DFT results

We ran PBEsol on InAu₂Sb (space group R3̄m) and found that its V/N is 22 Å³/atom.
We ran MACE-MPA-0 (machine-learned potential) on LaBiPbSnO₆ (space group R3) and found that its V/N is 16 Å³/atom.
We ran vdW-DF3-opt2 on Au3Cu2 (space group Fmmm) and found that its V/N is 15 Å³/atom.
We ran SevenNet-0 (machine-learned potential) on Ba₂MgF₆ (space group I4/mmm) and found that its V/N is 16 Å³/atom.